Al₄CuRu (R3̄m)
functional: r²SCAN
electronic DOS in a window of about ±0.2 eV centered on the Fermi energy: 0.354 states/eV per atom
orientationally averaged unscreened plasma frequency: 5.826 eV
basal-plane Drude plasma energy ħω_p: 6.562 eV
Drude plasma energy ħω_p along the c axis: 3.960 eV
orientationally averaged ρλ figure of merit: 11.98 10⁻¹⁶ Ω m²
ρλ perpendicular to the c-axis: 9.739 10⁻¹⁶ Ω m²

InLu₂ (P6₃/mmc)
functional: PBEsol
electronic DOS in a window of about ±0.2 eV centered on the Fermi energy: 1.138 states/eV per atom
orientationally averaged unscreened plasma frequency: 3.354 eV
basal-plane Drude plasma energy ħω_p: 2.814 eV
Drude plasma energy ħω_p along the c axis: 4.233 eV
orientationally averaged ρλ figure of merit: 14.92 10⁻¹⁶ Ω m²
ρλ perpendicular to the c-axis: 20.74 10⁻¹⁶ Ω m²

infinite-layer CuCaO₂
functional: WC
electronic DOS in a window of about ±0.2 eV centered on the Fermi energy: 0.177 states/eV per atom
average electron speed at the Fermi level: 6.672 10⁵ m/s

TaTiN₂ (Pmmn)
functional: LDA
electronic DOS in a window of about ±0.2 eV centered on the Fermi energy: 0.393 states/eV per atom